Calculations on Sr6ZrO8 [Fm-3m] with DFT (LDA) yield a calculated smallest direct gap of 3.691 eV.
Calculations on GaAl2As2Sb [I-4m2] (at 3 GPa) with DFT-HSE06 yield a calculated smallest direct gap of 1.938 eV.
Calculations on NaIn2I3 [Immm] with DFT-HSE06 yield a calculated smallest direct gap of 2.496 eV.
With r2SCAN+D3(BJ), we obtain for Zn2SnSiN4 [I-4] a calculated smallest direct gap of 2.004 eV.